Computed values

crystal  space group  case  method  remark  result
pristine W(110) compared with an amorphous Si3N4 surface carrying 4.3 NH2 and 4.3 NH groups per nm²  -  initial uptake of HfCl4 after the inhibitor C6H6 (100 Pa; a full layer wherever it stays), at 10 Pa precursor  transition-state theory on optB88-vdW//r2SCAN+rVV10 (no better than guessing on published processes)  r2SCAN+rVV10 missed its lab check on sticking probabilities; first steps on ideal surfaces, not a film's selectivity; one patch of a glass that a learned potential made; the limits are for a further step that takes 1 s or no time; the slab has a lower form; this approach missed its lab check on selectivity; uptake on Si3N4 may be too high; uptake on W(110) is rough  lower bound on the uptake rate on W(110) relative to that on Si3N4 at 150 °C, as log10 -13.7; lower bound on the uptake rate on W(110) relative to that on Si3N4 at 250 °C, as log10 -14.5; lower bound on the uptake rate on W(110) relative to that on Si3N4 at 350 °C, as log10 -15.0; orders of magnitude by which uptake on W(110) is faster than on Si3N4 at 150 °C, upper limit -1.4; orders of magnitude by which uptake on W(110) is faster than on Si3N4 at 250 °C, upper limit -2.1; orders of magnitude by which uptake on W(110) is faster than on Si3N4 at 350 °C, upper limit -2.5
Si(111), with one H on each top Si atom  -  O atom (in C2H5O2; bonded to C, and to Si of the surface) of reacted acetic acid (turned into C2H5O2 (with H from the slab, on Si)), coverage 0.87 per nm²  HSE06 ΔSCF on r2SCAN+rVV10 geometries  not checked against measurements; other products may be lower  ΔBE(O 1s) vs. O bonded to C in AcOH(g) -1.84 eV
wz-GaN with a cation-site La concentration of 33.3%  -  (0001) layer biaxially strained by +3%, one Ga32La16N48 quasirandom cell, no configurational averaging  DFT (LDA)  not checked against measurements  static dielectric constant perpendicular to c at fixed strain 18.60; ε33^S (static) 21.27
hydrogen-free silicon oxycarbide glass with 9 atomic percent carbon (simulated as Si42C10O64)  -  one HF molecule, at one cell's limiting aperture, a ring window of 10 Si, 1 C and 9 O atoms, centered 2.41 Å from the closest atom of the undeformed glass, nearest contact H–O 1.63 Å  rev-vdW-DF2 on r2SCAN+rVV10 geometries  not checked against measurements; the glass is a bond-switching model; for the intact gas, which may also react with the glass; one of the path's saddles is unconfirmed, so the barrier may be too low  permeation barrier (highest point on the lowest-barrier path through the glass, relative to the free gas) -0.10 eV; ETS − E_min for diffusion (TS: highest point of the easiest path through the glass, min: lowest-energy site) 0.42 eV
zinc blende GaN co-doped with 4.17% Ca and 4.17% Si on the cation sites  -  relaxed lattice parameters and positions (zero stress), one Ga44Ca2Si2N48 SQS, no configurational averaging  DFT-r2SCAN  not checked against measurements  unit-cell edge length a 4.514 Å
polar orthorhombic (Pca21) ZrO2 with Gd on 6.25% of the cation sites and compensating vacancies on 1.56% of the O sites  -  (001) film at -1% biaxial strain, one quasi-random Zr30Gd2O63 cell, single domain, axis 1 the long one and 3 along the polarization as counted from fluorite  DFT-r2SCAN  not checked against measurements  C44 74 GPa; C55 77 GPa; C66 115 GPa
gaseous SiH3(CH2Ph)  -  name: (benzyl)silane  CCSD(T)//ωB97X-D3(BJ)  not checked against measurements  vertical ionization energy 8.79 eV; adiabatic ionisation potential (AIP) 8.47 eV
gas-phase dissociative electron attachment e⁻ + ZnH(NEt2) → ZnH⁻ + NEt2  -  -  ωB97M-V//ωB97X-D3(BJ)  not checked against measurements  reaction threshold energy from thermochemistry at 0 K 2.22 eV
4H-SiC  P63mc  P on Si's site next to interstitial F, 4H polytype, charge 0, on the Si site with 4 C at 1.88 to 1.89 Å, atom: F with 3 Si at 1.86 to 1.88 Å and 6 C at 2.24 to 2.29 Å, part of the defect  HSE06 ΔSCF on r2SCAN geometries  such values missed their lab check, which had only other elements  F 1s XPS chemical shift vs. F on the C site (q = +1) -2.38 eV
gas-phase reaction Cr(CO)5(NCMe) → Cr(CO)4(NCMe) + CO  -  NCMe: acetonitrile  a collision-limit estimate on PBE0-D3(BJ)  not checked against measurements  upper-limit estimate of log10(k∞ / s⁻¹) at T = 200 °C 1.0; upper-limit estimate of log10(k∞ / s⁻¹) at T = 300 °C 4.2; upper-limit estimate of log10(k∞ / s⁻¹) at T = 400 °C 6.4
the gas-phase dissociation HSCH2CH2SH → CH2SH + CH2SH  -  parent molecule: 1,2-ethanedithiol  CCSD(T)//ωB97X-D3(BJ)  not checked against measurements  BDE at 0 K 3.30 eV
initially bare Cu(110), after adsorbing 2.8 Cl per nm²  -  removal of one surface atom as CuCl2(g), 0.72 nm² cell  r2SCAN+rVV10  not checked against measurements; an upper bound  energy cost of removal at the easiest site found, with any ligands abstracted from the surface 5.08 eV
2H-AlN  -  substitutional B on the Al site complexed with a H interstitial defect (B_{Al}–H_{i}), charge -1, Cs symmetry, local vibrational mode: the 5th highest of 5, mostly of atoms other than the defect's H and B, in a phonon gap  DFT-r2SCAN  -  proportion of the vibrational mode's kinetic energy carried by an N neighbour 1.64 Å away from the B of the defect (greatest share of 3 such neighbours) 0.10; KE(defect B)/KE(mode) 0.09; mode kinetic energy fraction on N at 1.64 Å from the defect B atom (2nd highest value among 3 such neighbors) 0.07; mode kinetic energy fraction on the larger contributor of 2 nearby Al atoms 0.06; normalised kinetic energy distribution (KED) weight of the Al atom contributing less to the mode out of 2 nearby 0.06; kinetic energy distribution (KED) fraction for the 3rd most contributing of 3 N atoms located 1.64 Å from the defect B 0.04
rutile GeO2  P42/mnm  As on Ge's site next to interstitial H, charge 0, atom: As with 6 O at 1.86 to 2.31 Å, part of the defect  HSE06 ΔSCF on r2SCAN geometries  such values missed their lab check  As 3d XPS chemical shift vs. As on the Ge site (q = +1) -2.32 eV
surface reaction CH3CH(CH3)C(CH3)CH3_ads → CH3C(CH3)C(CH3)CH3_ads + H_ads on single-crystal Ru(10-15)  -  -  rev-vdW-DF2  not checked against measurements  reaction energy at infinite separation of the adsorbed species -0.72 eV
gas-phase dissociation ZnH(OiPr) → Zn(OiPr) + H  -  -  ωB97M-V//ωB97X-D3(BJ)  not checked against measurements  BDE at 0 K 3.47 eV
single H2O inserted as an intact molecule or an OH pair into an a-InGaZnO4 model cooled at 270 K/ps  -  at a site beside a void where it rests at charge 0 as two hydroxyls, with O bonded to Ga at 1.85 Å, In at 2.09 Å, and O bonded to Zn at 1.96 Å, Zn at 2.01 Å, Zn at 2.15 Å  DFT-r2SCAN  a learned potential made the glass; not checked against measurements, and a related check on crystals missed; one site in one model  energy difference ΔE (two hydroxyls minus intact molecule) -1.24 eV
O vacancy near the interface of SiO2 on the polar faces of Al0.25Ga0.75N  -  1.0 Å into the amorphous SiO2 from interface 1, the metal face, (0001), of Al0.25Ga0.75N against SiO2, total charge 0, reaction: the O vacancy + H2 → 2 H on its cations  RPBE  one path at one site in one model; the reactants have a lower arrangement; not checked against measurements  energy of the initial state with respect to the neutral site plus free H2 0.83 eV
bare m-HfO2(-111) surface  -  surface Hf atom (bonded to 6 O, and to O of the adsorbate; 1.3 Å below the adsorbate-free surface's top heavy atom) beside intact adsorbed MeOH, 0.76 nm⁻² coverage  r2SCAN+rVV10  -  shortest Hf-O bond distance 2.09 Å; length of the longest hafnium–oxygen bond 2.21 Å; bond length between surface Hf and adsorbate O 2.22 Å
N at the Σ11 (113)[1-10] symmetric tilt grain boundary in fcc Rh  -  one solute atom per 0.84 nm²  DFT-PBEsol  only its sign in r2SCAN was checked against measurements  ΔW_sep per solute atom (Rice-Wang), as-cleaved solute site, negative for embrittlement -1.50 eV
amorphous In-Ga-Zn oxide (In:Ga:Zn = 2:2:1)  -  O atom (bonded to 2 In and 2 Ga; to 2 In and 1 Ga without the defect; 3.28 Å from the defect) at interstitial H (charge +1; as a hydroxyl; nearest metals Ga at 2.3 Å, Ga at 2.4 Å, Ga at 2.6 Å, Zn at 2.7 Å and In at 2.7 Å)  HSE06 on r2SCAN geometries  such values missed their lab check; a learned potential made the glass  ¹⁷O quadrupolar coupling constant C_Q -3.27 MHz
zinc-blende GaAs  F-43m  O on As's site, charge 0, spin 1/2, about C3v symmetry, nucleus: As with 4 Ga at 2.45 to 2.51 Å, 4.57 Å from the atom with the most spin, mean of 6 alike  DFT-HSE06  this charge is never the stable one; the isotropic part lacks core polarization; in a test radical the isotropic part was over 25% off the all-electron value  ⁷⁵As isotropic hfcc 3.59 MHz; ⁷⁵As anisotropic HFCC (A∥ − A_iso)/2 2.04 MHz
rhombohedral perovskite LaAlO3  -  missing La atom complexed with a H interstitial defect (V_{La}–H_{i}), charge -2, atom: Al with 6 O at 1.87 to 1.94 Å, 3.2 Å from the defect  PBEsol ΔSCF on r2SCAN geometries  such values missed their lab check, which had only other elements  Al 2p core-level shift relative to the perfect crystal -0.21 eV
gaseous MoFCl  -  name: chlorofluoromolybdenum  ωB97M-V without VV10//ωB97X-D3(BJ)  -  net dipole moment 2.57 D
B- and P-doped silica glass with B:P:Si = 3:2:14 (simulated as Si28B6P4O75)  -  reaction P=O + H2O → P(OH)-OH of one molecule with one P=O bond, at one 1.45 Å bond picked as typical, with the attacked P bonded to O at 1.45, O at 1.57, O at 1.57 and O at 1.58 Å, and the double bond's O to P at 1.45 Å, the 2nd of 2 such  PBE0-D3(BJ) on r2SCAN+rVV10 geometries  the same calculation in r2SCAN+rVV10 missed its lab check on reaction energies; the glass is a bond-switching model  ΔrE relative to the infinitely separated molecule and glass, negative if exoergic 0.05 eV
vitreous Si4O5N2  -  one H2O molecule, at the bottleneck of a single glass model, ring made of 6 Si, 3 N and 3 O, centered 1.77 Å from the nearest atom of the undeformed glass, closest gas–glass pair H–N at 1.87 Å  PBE0-D3(BJ) on r2SCAN+rVV10 geometries  not checked against measurements; a learned potential made the glass; for the intact gas, which may also react with the glass  permeation barrier (highest point on the lowest-barrier path through the glass, relative to the free gas) 0.52 eV; ETS − E_min for diffusion (TS: highest point of the easiest path through the glass, min: lowest-energy site) 1.04 eV
dissociation of adsorbed CpH into adsorbed Cp and H on Co/Si-terminated CoSi(100)  -  -  rev-vdW-DF2  not checked against measurements  reaction energy at infinite separation of the adsorbed species 0.14 eV
CuAl2  I4/mcm  free-standing (110) nanofilm (thickness 0.57 nm), 5 atomic planes, both surfaces truncated at the Al plane 1.35 Å above the next Al plane, ordered array of 4.9 N adatoms per nm² on the upper surface  DFT-r2SCAN  not checked against measurements  energy of adsorption per nitrogen atom from 1/2 N2, negative when bound, neglecting zero-point vibrations -0.96 eV
CHCCHC* dissociation into CHCCH* and C* on Ir(111)  -  -  RPBE//rev-vdW-DF2  -  transition-state energy relative to the adsorbed reactant 1.59 eV
an intermediate of the gas-phase ligand exchange WF6 + BH3 → WHF5 + BH2F  -  singlet, with both the old and the new bonds  ωB97M-V//ωB97X-D3(BJ)  not checked against measurements  enthalpy at 298 K with respect to the infinitely separated reactants -12.1 kJ mol⁻¹
amorphous Al2O3 with 7.2 OH per nm²  -  reaction [C6H6N]* + WF6 → F* + [C6H6N]WF5 at a full inhibitor layer of aniline (bound by aniline + OH* → C6H6N* + H2O; 4.5 per nm²), less one molecule per cell,, 1.11 nm² cell  rev-vdW-DF2//r2SCAN+rVV10  not checked against measurements; from a constrained structure, not a true saddle; one patch of a glass that a learned potential made; the slab has a lower form  transition-state energy relative to the separated reactants 0.86 eV; activation barrier relative to the adsorbed state 1.38 eV
second saddle point on the path by which HF and H3O⁺ together cleave the In–O bond of the In2O3 model compound InF2(H2O)-OIn(OH)2(H2O) in water  -  3 further explicit waters, etchant at 1 mol/L, its parts already together, a path on which the metal first binds the new group; at this point: In-O breaks  B3LYP-D4/C-PCM  -  d(In–O) for the bond to the leaving group 3.057 Å; magnitude of the unstable-mode frequency 94 cm⁻¹